Computed values

Compound	Symmetry	Theory	Shear modulus [GPa]	Young's modulus [GPa]	Poisson ratio	Density [g/cm³]	Hydrostatic bulk modulus [GPa]	Universal anisotropy index
HfV6Ge6	P6/mmm	r²SCAN	115	281	0.21	7.92	164	0.01
Na2Dy2B2TeO10	P2_1/c	r²SCAN	48.3	126	0.31	5.52	108	0.67
Ca6Ge2N	Fm-3m	r²SCAN	37.2	86.0	0.16	2.98	41.7	0.00
alpha-Fe6Ga5	-	r²SCAN	66.1	171	0.29	7.84	135	0.15
CaLaGaO4	Pnma	r²SCAN	45.1	120	0.33	4.80	114	0.10
LaMg2VN4	Pmn2_1	r²SCAN	45.6	122	0.33	4.36	120	0.61
Sr8Sn2Si	C2/m	r²SCAN	13.2	33.3	0.26	3.70	21.7	1.2
La2YIn9	P4/mmm	r²SCAN	29.8	76.0	0.28	7.38	56.3	0.05